At the HSE06 hybrid DFT level, P hopping along Si³⁺-O-Ge(for Si⁴⁺) at a Si(001)/SiO2 interface, model A (across 28: Si-O-Si 167°) shows an energy of formation relative to the atom in the silicon crystal of 4.53 eV and a migration energy barrier of 0.325 eV.
At the a tunnelling model on r2SCAN (VASP, relaxed, spin orbit: False) level, the Sb dopant occupying Si site 4 in plane 2 of an amorphous Ti0.50Si0.50 contact to Si (3 Ti and 3 Si nearest neighbors, sample 14) shows a log₁₀ of the contact resistance-area product in Ω·cm² of -9.31.
At the OrbMol (a learned potential, on PBE0 structures) level, the insertion channel of the SiHCl + H3Si-F reaction shows a complex binding energy of 23.35 kJ mol⁻¹, an E(TS) − E(separated reactants) for insertion of 24.47 kJ mol⁻¹ and a reaction energy E_rxn of -183.31 kJ mol⁻¹.
According to PET-MAD (a learned potential), an O adlayer on a monolayer Ni film atop Zn on Cu(111) under an imposed strain of -2% has an oxygen adsorption energy (θ = 1/4 ML) of -3.53 eV, a differential E_ad of O (θ from 1/4 to 1/2 ML) of -2.52 eV, a ΔE_ads(O, 1/2 → 1 ML) of -0.843 eV and a perpendicular O vibrational frequency at 1/4 ML of 543 1/cm.
According to r2SCAN (VASP, relaxed, spin orbit: False), substitutional In on Si site 1 (1 Ge and 3 Si neighbors) in layer 4 of the a-Ti0.50(Si,Ge)0.50/Si0.5Ge0.5 interface (sample 3) has a segregation energy with respect to a bulk site of 0.0268 eV, a ΔSBH for electrons of 0.526 eV and an excess volume introduced by the dopant of 4.69 Å³.
At the PET-MAD (a learned potential) level, a Σ3(112) grain boundary in Cu with O in hole 1 and O in hole 2 and O for its tight atom shows a mean segregation energy ΔE_seg per point defect of -0.969 eV, a grain boundary energy of -2.32 J/m2 and an excess volume per unit area of 1.77 Å.
At the r2SCAN meta-GGA level, the P dopant occupying Si site 3 in plane 1 of an amorphous Ni0.50Si0.50 contact to Si (2 Ni and 2 Si nearest neighbors, sample 2) shows an excess volume introduced by the dopant of 0.403 Å³, a residual energy (dopant removed) of 0.0013 eV and a magnitude of the irreversible volume change left after dopant removal of 0.033 Å³.
According to CCSD(T) at the basis limit, the insertion of BCl into H3Ge-GeH3 has an E(TS) − E(separated reactants) for insertion of 92.12 kJ mol⁻¹, a reaction energy E_rxn of -204.14 kJ mol⁻¹ and an E_T − E_S of the attacking species of 247.59 kJ mol⁻¹.
According to PET-MAD (a learned potential), Si hopping along Si⁰-Si²⁺-O at a Si(110)/SiO2 interface, model D (entry 25: Si-Si 2.35 Å, Si-O-Si 134°) has a reaction energy of the hop of 0.823 eV and a migration energy barrier of 1.28 eV.
At the HSE06 (our DFT code, free layers: 2, k points: 12, layers: 4, spin orbit: False) level, O-covered Pt(111) under a strain of -0.5% shows an oxygen adsorption energy (θ = 1/4 ML) of -1.13 eV, a differential E_ad of O (θ from 1/4 to 1/2 ML) of -0.487 eV, a ΔE_ads(O, 1/2 → 1 ML) of 1.11 eV and a work-function change Δφ at 1/4 monolayer of 0.17 eV.
According to the mean of r2SCAN and BEEF-vdW, O on Ni/Cu/Ni(111) (ε = +2%) (remark: may be unconverged) has a work-function change Δφ at 1/4 monolayer of 0.77 eV.
According to LDA (SIESTA, relaxed, single-ζ), Co Σ11(113) GB + B (interstitial, site 1) has a resistance-area product of 0.4582 fΩ m².
According to PET-MAD (a learned potential, unrelaxed), Se for Si in the film (site 1, with 6 Ti and 2 Si as neighbours) at a contact of amorphous Ti0.50Si0.50 on Si, sample 11 has a segregation energy with respect to a bulk site of -1.05 eV.
According to r2SCAN meta-GGA, a Σ17(530) grain boundary in Cu with S at interstitial site 1 has a mean segregation energy ΔE_seg per point defect of -0.923 eV, a grain boundary energy of 0.544 J/m2, an excess volume per unit area of 0.675 Å and a resistance-area product of 0.4894 fΩ m².
According to a tunnelling model on r2SCAN (our DFT code, unrelaxed), Si0.5Ge0.5 contacted by amorphous Ti0.50(Si,Ge)0.50 (wide sample 6) with the Si atom at site 3 of plane 2 (first neighbours: 2 Ge, 2 Si) replaced by Ga has a log₁₀ of the contact resistance-area product in Ω·cm² of -9.27.
According to PET-MAD (a learned potential), the Si(III)–CH2–Ge migration path of O at the Si(001)–SiO2 boundary (structure A, bridging O replaced by CH2 and Si(IV) by Ge, across site 12, Si–O–Si = 140°) has a reaction energy of the hop of 0.995 eV and a migration energy barrier of 3.41 eV.